First-principles data

Formula; Case; Functional; Result
gaseous TiCl3(Me-amd); Me-amd: N,N'-dimethylacetamidinato; PBE0-D3(BJ); "d_min(Ti-Cl), central atom to ligand 2.191 Å; longest Ti–Cl coordination distance at the Ti center 2.236 Å; d_min(Ti-N), central atom to ligand 2.014 Å; longest Ti–N coordination distance at the Ti center 2.070 Å; intrinsic atomic orbital (IAO) charge of the central Ti atom 1.27 e; q_Bader(Ti), central atom 2.14 e"
gaseous TiCl4(OMe2); -; PBE0-D3(BJ); "d_min(Ti-Cl), central atom to ligand 2.187 Å; longest Ti–Cl coordination distance at the Ti center 2.212 Å; r(Ti-O) between the central atom and the ligand 2.309 Å; intrinsic atomic orbital (IAO) charge of the central Ti atom 1.21 e; q_Bader(Ti), central atom 2.12 e"
gaseous TiCl4(SMe2)⁺; doublet, in loosely held pieces, cation of: tetrachloro(dimethyl sulfide)titanium; ωB97X-D3(BJ); "shortest Ti–Cl interatomic distance 2.127 Å; R_Ti–S 4.018 Å"
gaseous TiCl3(OAc); -; PBE0-D3(BJ); "d_min(Ti-Cl), central atom to ligand 2.173 Å; longest Ti–Cl coordination distance at the Ti center 2.191 Å; d_min(Ti-O), central atom to ligand 2.000 Å; longest Ti–O coordination distance at the Ti center 2.093 Å; intrinsic atomic orbital (IAO) charge of the central Ti atom 1.31 e; q_Bader(Ti), central atom 2.17 e"